Within ωB97M-V/SMD//B3LYP-D4, Si–O bond cleavage in the borosilicate glass cluster model Si(OH)3–OB(OH)3⁻ by aqueous H2PO4⁻ (associative pathway, 3 additional explicit waters, etchant concentration 1 mol/L) (remark: this method missed its lab check; continuum solvation is poor at so high a charge) is found to have a gas-phase ΔEel part of the activation Gibbs energy at 25 °C of 47.3 kJ mol⁻¹, a continuum solvation component of the Gibbs free energy barrier at 25 °C of 6.0 kJ mol⁻¹, a ZPE contribution to ΔG‡ at 25 °C of -5.9 kJ mol⁻¹, a thermal enthalpy term in the activation free energy at 25 °C of -2.1 kJ mol⁻¹ and a −TΔ‡S (25 °C) of 6.5 kJ mol⁻¹.

the oxidation of the Si–Si bond in the silicon cluster model SiH(SiH3)2-SiH3 by HO2⁻ in aqueous solution (6 more waters included explicitly, 1 mol dm⁻³ etchant, oxidation proceeds stepwise) was studied in ωB97M-V/SMD//B3LYP-D4 (remark: this method missed its lab check), where its gas-phase ΔEel part of the activation Gibbs energy at 25 °C equals -76.5 kJ mol⁻¹, its continuum solvation component of the Gibbs free energy barrier at 25 °C equals 75.8 kJ mol⁻¹, its ZPE contribution to ΔG‡ at 25 °C equals 9.4 kJ mol⁻¹, its thermal enthalpy term in the activation free energy at 25 °C equals 1.5 kJ mol⁻¹ and its −TΔ‡S (25 °C) equals 50.6 kJ mol⁻¹.

the oxidative attack of peroxyacetic acid on the Si-C bond of Si(OH)2F-CH3 (a low-k organosilicate cluster model) in aqueous solution (3 more waters included explicitly, 1 mol dm⁻³ etchant, oxidation proceeds stepwise) was studied in ωB97M-V/SMD//B3LYP-D4 (remark: this method missed its lab check; B3LYP-D4 and ωB97M-V disagree, so the saddle may be misplaced; probably too high, as this functional overestimates saddles with a long O-O bond), where its gas-phase ΔEel part of the activation Gibbs energy at 25 °C equals 77.7 kJ mol⁻¹, its continuum solvation component of the Gibbs free energy barrier at 25 °C equals 6.7 kJ mol⁻¹, its ZPE contribution to ΔG‡ at 25 °C equals 9.9 kJ mol⁻¹, its thermal enthalpy term in the activation free energy at 25 °C equals -5.2 kJ mol⁻¹ and its −TΔ‡S (25 °C) equals 63.0 kJ mol⁻¹.

the wet-chemical oxidation of the Si-Ge bond in SiGe (SiH(GeH3)2-GeH3 cluster) by F⁻-containing aqueous H2O2 (microsolvated by 3 additional waters, 1 M etchant with its components preassociated, oxidation via a stepwise route) was studied in ωB97M-V/SMD//B3LYP-D4 (remark: this method missed its lab check; ωB97M-V's barriers for Ge and SiGe are far above those from measured etch rates), where its gas-phase ΔEel part of the activation Gibbs energy at 25 °C equals -20.4 kJ mol⁻¹, its continuum solvation component of the Gibbs free energy barrier at 25 °C equals 88.3 kJ mol⁻¹, its ZPE contribution to ΔG‡ at 25 °C equals -8.3 kJ mol⁻¹, its thermal enthalpy term in the activation free energy at 25 °C equals 3.1 kJ mol⁻¹ and its −TΔ‡S (25 °C) equals 47.5 kJ mol⁻¹.

water-induced Ge–Si bond scission in aqueous Ge(SiH3)(OH)2-SiH3 (a molecular model of SiGe) (no added explicit water, 1 mol L⁻¹ etchant, direct reaction path bypassing any adduct) was studied in ωB97M-V/SMD//B3LYP-D4 (remark: this method missed its lab check; ωB97M-V's barriers for Ge and SiGe are far above those from measured etch rates), where its gas-phase ΔEel part of the activation Gibbs energy at 25 °C equals 160.0 kJ mol⁻¹, its continuum solvation component of the Gibbs free energy barrier at 25 °C equals -9.1 kJ mol⁻¹, its ZPE contribution to ΔG‡ at 25 °C equals 4.0 kJ mol⁻¹, its thermal enthalpy term in the activation free energy at 25 °C equals -2.8 kJ mol⁻¹ and its −TΔ‡S (25 °C) equals 28.2 kJ mol⁻¹.

Within ωB97M-V/SMD//B3LYP-D4, indium–oxygen bond rupture by H2O2 in water, with the oxygen–oxygen bond preserved, for the In(OH)2(H2O)–OSi(OH)3 cluster representing indium silicate (extra explicit waters: 3, etchant: 1 M, path: new group binds to the metal first) (remark: this method missed its lab check; a structure keeps a stray imaginary mode; the metal has fewer neighbors than in many solids, so may react far more easily than its film; the metal may hold too few waters; ωB97M-V's barriers on metals are below measured ones; forms with a further bridge, which can be much lower, were left out) is found to have a gas-phase ΔEel part of the activation Gibbs energy at 25 °C of 45.9 kJ mol⁻¹, a continuum solvation component of the Gibbs free energy barrier at 25 °C of -4.1 kJ mol⁻¹, a ZPE contribution to ΔG‡ at 25 °C of -1.6 kJ mol⁻¹, a thermal enthalpy term in the activation free energy at 25 °C of -3.0 kJ mol⁻¹ and a −TΔ‡S (25 °C) of 5.6 kJ mol⁻¹.

Within ωB97M-V/SMD//B3LYP-D4, H2O2-mediated Sn–O bond scission in the SnO2 model cluster Sn(OH)F2-OSn(OH)3 in water without cleavage of the etchant's O–O bond (extra explicit waters: 3, etchant: 1 M, path: new group binds to the metal first) (remark: this method missed its lab check; rough, as its top isn't a saddle; the metal has fewer neighbors than in many solids, so may react far more easily than its film; the metal may hold too few waters; ωB97M-V's barriers on metals are below measured ones; forms with a further bridge, which can be much lower, were left out) is found to have a gas-phase ΔEel part of the activation Gibbs energy at 25 °C of 110.5 kJ mol⁻¹, a continuum solvation component of the Gibbs free energy barrier at 25 °C of -56.5 kJ mol⁻¹, a ZPE contribution to ΔG‡ at 25 °C of 4.2 kJ mol⁻¹, a thermal enthalpy term in the activation free energy at 25 °C of -1.1 kJ mol⁻¹ and a −TΔ‡S (25 °C) of 1.6 kJ mol⁻¹.

Within ωB97M-V/SMD//B3LYP-D4, Si–Br bond rupture by F⁻(aq) in the post-halogen-etch silicon model cluster Si(SiH3)3–Br (no added explicit water, 1 mol L⁻¹ etchant, direct reaction path bypassing any adduct) (remark: this method missed its lab check; rough, as its top isn't a saddle; with so few waters the barrier may be far off) is found to have a gas-phase ΔEel part of the activation Gibbs energy at 25 °C of -95.2 kJ mol⁻¹, a continuum solvation component of the Gibbs free energy barrier at 25 °C of 89.0 kJ mol⁻¹, a ZPE contribution to ΔG‡ at 25 °C of 1.4 kJ mol⁻¹, a thermal enthalpy term in the activation free energy at 25 °C of 0.1 kJ mol⁻¹ and a −TΔ‡S (25 °C) of 24.0 kJ mol⁻¹.

Ge–Si bond oxidation by aqueous H2O2/HCl in the GeH(OH)2-SiH3 cluster model of SiGe (microsolvated by 3 additional waters, 1 M etchant with its components preassociated, oxidation via a stepwise route) was studied in ωB97M-V/SMD//B3LYP-D4 (remark: this method missed its lab check; ωB97M-V's barriers for Ge and SiGe are far above those from measured etch rates), where its gas-phase ΔEel part of the activation Gibbs energy at 25 °C equals 89.9 kJ mol⁻¹, its continuum solvation component of the Gibbs free energy barrier at 25 °C equals -27.3 kJ mol⁻¹, its ZPE contribution to ΔG‡ at 25 °C equals -6.0 kJ mol⁻¹, its thermal enthalpy term in the activation free energy at 25 °C equals -1.2 kJ mol⁻¹ and its −TΔ‡S (25 °C) equals 3.4 kJ mol⁻¹.

peracetic acid oxidation of the Ge–Ge bond of the Ge model cluster Ge(GeH3)(OH)2–GeH3 in water (3 more waters included explicitly, 1 mol dm⁻³ etchant, oxidation proceeds stepwise) was studied in ωB97M-V/SMD//B3LYP-D4 (remark: this method missed its lab check; B3LYP-D4 and ωB97M-V disagree, so the saddle may be misplaced; probably too high, as this functional overestimates saddles with a long O-O bond; ωB97M-V's barriers for Ge and SiGe are far above those from measured etch rates), where its gas-phase ΔEel part of the activation Gibbs energy at 25 °C equals 40.2 kJ mol⁻¹, its continuum solvation component of the Gibbs free energy barrier at 25 °C equals 1.0 kJ mol⁻¹, its ZPE contribution to ΔG‡ at 25 °C equals 5.4 kJ mol⁻¹, its thermal enthalpy term in the activation free energy at 25 °C equals 0.4 kJ mol⁻¹ and its −TΔ‡S (25 °C) equals 55.5 kJ mol⁻¹.

Within ωB97M-V/SMD//B3LYP-D4, the aqueous cleavage of the Si-Sb bond of SiH2(OH)-SbH2 (a cluster model of antimony-doped silicon) by acid hydrolysis with H3O⁺ (associative pathway, 3 additional explicit waters, etchant concentration 1 mol/L) (remark: this method missed its lab check; probably too high, as the hydronium must stay beside the bond) is found to have a gas-phase ΔEel part of the activation Gibbs energy at 25 °C of 36.0 kJ mol⁻¹, a continuum solvation component of the Gibbs free energy barrier at 25 °C of 21.1 kJ mol⁻¹, a ZPE contribution to ΔG‡ at 25 °C of -1.6 kJ mol⁻¹, a thermal enthalpy term in the activation free energy at 25 °C of -3.3 kJ mol⁻¹ and a −TΔ‡S (25 °C) of 58.5 kJ mol⁻¹.

the aqueous cleavage of the Sn-O bond of Sn(CH3)(OH)2-OSn(OH)2CH3 (a cluster model of a tin-oxo resist) by two HF (pathway with the new ligand coordinating to the metal first, 3 additional explicit waters, preformed etchant complex at 1 mol/L) was studied in ωB97M-V/SMD//B3LYP-D4 (remark: this method missed its lab check; the metal has fewer neighbors than in many solids, so may react far more easily than its film; the metal may hold too few waters; ωB97M-V's barriers on metals are below measured ones; forms with a further bridge, which can be much lower, were left out), where its gas-phase ΔEel part of the activation Gibbs energy at 25 °C equals -32.4 kJ mol⁻¹, its continuum solvation component of the Gibbs free energy barrier at 25 °C equals 62.4 kJ mol⁻¹, its ZPE contribution to ΔG‡ at 25 °C equals 3.6 kJ mol⁻¹, its thermal enthalpy term in the activation free energy at 25 °C equals -2.8 kJ mol⁻¹ and its −TΔ‡S (25 °C) equals 5.2 kJ mol⁻¹.

Within ωB97M-V/SMD//B3LYP-D4, the oxidation of the Si-Si bond in the silicon cluster model Si(SiH3)2F-SiH3 by H2SO5 in aqueous solution (microsolvated by 3 additional waters, 1 M etchant with its components preassociated, oxidation via a stepwise route) (remark: this method missed its lab check) is found to have a gas-phase ΔEel part of the activation Gibbs energy at 25 °C of 179.2 kJ mol⁻¹, a continuum solvation component of the Gibbs free energy barrier at 25 °C of -132.6 kJ mol⁻¹, a ZPE contribution to ΔG‡ at 25 °C of 1.0 kJ mol⁻¹, a thermal enthalpy term in the activation free energy at 25 °C of -0.1 kJ mol⁻¹ and a −TΔ‡S (25 °C) of 55.6 kJ mol⁻¹.

the wet-chemical oxidation of the Si-Ge bond in SiGe (Si(GeH3)3-GeH3 cluster) by F⁻-containing aqueous H2O2 (microsolvated by 3 additional waters, 1 M etchant with its components preassociated, oxidation via a stepwise route) was studied in ωB97M-V/SMD//B3LYP-D4 (remark: this method missed its lab check; ωB97M-V's barriers for Ge and SiGe are far above those from measured etch rates), where its gas-phase ΔEel part of the activation Gibbs energy at 25 °C equals -22.6 kJ mol⁻¹, its continuum solvation component of the Gibbs free energy barrier at 25 °C equals 98.9 kJ mol⁻¹, its ZPE contribution to ΔG‡ at 25 °C equals -9.5 kJ mol⁻¹, its thermal enthalpy term in the activation free energy at 25 °C equals 2.9 kJ mol⁻¹ and its −TΔ‡S (25 °C) equals 48.4 kJ mol⁻¹.

the aqueous cleavage of the Hf-O bond of Hf(OSiH3)2(OH)-OSiH3 (a cluster model of a silicate of Hf) by acid hydrolysis with H3O⁺ (hydrolysis reaction, 3 additional explicit waters, etchant concentration 1 mol/L) was studied in ωB97M-V/SMD//B3LYP-D4 (remark: this method missed its lab check; the metal has fewer neighbors than in many solids, so may react far more easily than its film; the metal may hold too few waters; ωB97M-V's barriers on metals are below measured ones; forms with a further bridge, which can be much lower, were left out), where its gas-phase ΔEel part of the activation Gibbs energy at 25 °C equals 48.9 kJ mol⁻¹, its continuum solvation component of the Gibbs free energy barrier at 25 °C equals 6.0 kJ mol⁻¹, its ZPE contribution to ΔG‡ at 25 °C equals -6.2 kJ mol⁻¹, its thermal enthalpy term in the activation free energy at 25 °C equals -1.3 kJ mol⁻¹ and its −TΔ‡S (25 °C) equals 8.9 kJ mol⁻¹.

the Si–N scission reaction between F⁻ and a water-solvated silicon nitride cluster (Si(NH2)2(OH)-NHSiH3) (associative pathway, 2 additional explicit waters, etchant concentration 1 mol/L) was studied in ωB97M-V/SMD//B3LYP-D4 (remark: this method missed its lab check; ωB97M-V's Si-N barriers are far below those from measured etch rates), where its gas-phase ΔEel part of the activation Gibbs energy at 25 °C equals -69.7 kJ mol⁻¹, its continuum solvation component of the Gibbs free energy barrier at 25 °C equals 66.6 kJ mol⁻¹, its ZPE contribution to ΔG‡ at 25 °C equals 6.1 kJ mol⁻¹, its thermal enthalpy term in the activation free energy at 25 °C equals -5.3 kJ mol⁻¹ and its −TΔ‡S (25 °C) equals 62.9 kJ mol⁻¹.

the aqueous cleavage of the Si-Si bond of SiH(OH)-SiH2 in the ring SiH(OH)(SiH2)5 (a cluster model of amorphous silicon) by F⁻ (associative pathway, 3 additional explicit waters, etchant concentration 1 mol/L) was studied in ωB97M-V/SMD//B3LYP-D4 (remark: this method missed its lab check; rough, as its top isn't a saddle), where its gas-phase ΔEel part of the activation Gibbs energy at 25 °C equals -137.6 kJ mol⁻¹, its continuum solvation component of the Gibbs free energy barrier at 25 °C equals 109.4 kJ mol⁻¹, its ZPE contribution to ΔG‡ at 25 °C equals 10.3 kJ mol⁻¹, its thermal enthalpy term in the activation free energy at 25 °C equals -4.1 kJ mol⁻¹ and its −TΔ‡S (25 °C) equals 65.6 kJ mol⁻¹.

Within ωB97M-V/SMD//B3LYP-D4, HF2⁻ attack on a SiH2(OH)-Ge(SiH3)3 cluster representing SiGe with Si–Ge bond rupture in aqueous medium (associative pathway, 3 additional explicit waters, etchant concentration 1 mol/L) (remark: this method missed its lab check; rough, as its top isn't a saddle; ωB97M-V's barriers for Ge and SiGe are far above those from measured etch rates) is found to have a gas-phase ΔEel part of the activation Gibbs energy at 25 °C of -100.2 kJ mol⁻¹, a continuum solvation component of the Gibbs free energy barrier at 25 °C of 66.4 kJ mol⁻¹, a ZPE contribution to ΔG‡ at 25 °C of 13.1 kJ mol⁻¹, a thermal enthalpy term in the activation free energy at 25 °C of 0.4 kJ mol⁻¹ and a −TΔ‡S (25 °C) of 55.7 kJ mol⁻¹.

Within ωB97M-V/SMD//B3LYP-D4, the aqueous cleavage of the Si-O bond of Si(CH2SiH3)(OH)2-OSiH3 (a cluster model of a low-k film or a silane's monolayer) by water (helped by H3PO4) (3 further explicit waters, etchant at 1 mol/L, associative path) (remark: this method missed its lab check) is found to have a gas-phase ΔEel part of the activation Gibbs energy at 25 °C of 8.5 kJ mol⁻¹, a continuum solvation component of the Gibbs free energy barrier at 25 °C of 13.2 kJ mol⁻¹, a ZPE contribution to ΔG‡ at 25 °C of 12.5 kJ mol⁻¹, a thermal enthalpy term in the activation free energy at 25 °C of -2.6 kJ mol⁻¹ and a −TΔ‡S (25 °C) of 63.5 kJ mol⁻¹.

Within ωB97M-V/SMD//B3LYP-D4, the aqueous cleavage of the Si-N bond of Si(OH)3-NHSiH3 (a cluster model of silicon nitride) by H3PO4 with H3O⁺ (3 further explicit waters, etchant at 1 mol/L, its parts already together, associative path) (remark: this method missed its lab check; ωB97M-V's Si-N barriers are far below those from measured etch rates) is found to have a gas-phase ΔEel part of the activation Gibbs energy at 25 °C of -44.9 kJ mol⁻¹, a continuum solvation component of the Gibbs free energy barrier at 25 °C of 0.4 kJ mol⁻¹, a ZPE contribution to ΔG‡ at 25 °C of 23.6 kJ mol⁻¹ and a thermal enthalpy term in the activation free energy at 25 °C of -4.8 kJ mol⁻¹.

Within ωB97M-V/SMD//B3LYP-D4, Si–H bond breaking in the silicon cluster model Si(SiH3)2(OH)–H by the HF2⁻ anion and NH4⁺ cation in aqueous solution (3 more waters included explicitly, 1 mol dm⁻³ etchant with its components already associated, proceeds associatively) (remark: this method missed its lab check) is found to have a gas-phase ΔEel part of the activation Gibbs energy at 25 °C of 38.0 kJ mol⁻¹, a continuum solvation component of the Gibbs free energy barrier at 25 °C of -24.6 kJ mol⁻¹, a ZPE contribution to ΔG‡ at 25 °C of 3.4 kJ mol⁻¹, a thermal enthalpy term in the activation free energy at 25 °C of -3.7 kJ mol⁻¹ and a −TΔ‡S (25 °C) of 59.3 kJ mol⁻¹.

Within ωB97M-V/SMD//B3LYP-D4, the aqueous oxidation of the Zn-Te bond of Zn(OH)(H2O)2-TeH (a cluster model of ZnTe) by H2O2 (3 further explicit waters, etchant at 1 mol/L, multistep oxidation) (remark: this method missed its lab check; probably too high, as this functional overestimates saddles with a long O-O bond; the metal has fewer neighbors than in many solids, so may react far more easily than its film; the metal may hold too few waters; ωB97M-V's barriers on metals are below measured ones) is found to have a gas-phase ΔEel part of the activation Gibbs energy at 25 °C of 102.8 kJ mol⁻¹, a continuum solvation component of the Gibbs free energy barrier at 25 °C of 0.5 kJ mol⁻¹, a ZPE contribution to ΔG‡ at 25 °C of -9.1 kJ mol⁻¹, a thermal enthalpy term in the activation free energy at 25 °C of -0.3 kJ mol⁻¹ and a −TΔ‡S (25 °C) of 3.5 kJ mol⁻¹.

Within ωB97M-V/SMD//B3LYP-D4, the oxidation of the Si-Ge bond of SiH(GeH3)2-GeH3, a molecular model of SiGe, by CH₃C(O)OOH with HF in aqueous solution (3 additional explicit water molecules, 1 M preassociated etchant, single-step oxidation) (remark: this method missed its lab check; ωB97M-V's barriers for Ge and SiGe are far above those from measured etch rates) is found to have a gas-phase ΔEel part of the activation Gibbs energy at 25 °C of 80.5 kJ mol⁻¹, a continuum solvation component of the Gibbs free energy barrier at 25 °C of -11.3 kJ mol⁻¹, a ZPE contribution to ΔG‡ at 25 °C of -2.4 kJ mol⁻¹, a thermal enthalpy term in the activation free energy at 25 °C of 2.2 kJ mol⁻¹ and a −TΔ‡S (25 °C) of 52.6 kJ mol⁻¹.

Si–O bond cleavage by aqueous HF2⁻ in the low-k organosilicate cluster model Si(CH3)(OH)2-OSiH3 (associative pathway, 6 additional explicit waters, etchant concentration 1 mol/L) was studied in ωB97M-V/SMD//B3LYP-D4 (remark: this method missed its lab check), where its gas-phase ΔEel part of the activation Gibbs energy at 25 °C equals -17.6 kJ mol⁻¹, its continuum solvation component of the Gibbs free energy barrier at 25 °C equals 19.9 kJ mol⁻¹, its ZPE contribution to ΔG‡ at 25 °C equals 8.2 kJ mol⁻¹, its thermal enthalpy term in the activation free energy at 25 °C equals -1.4 kJ mol⁻¹ and its −TΔ‡S (25 °C) equals 56.3 kJ mol⁻¹.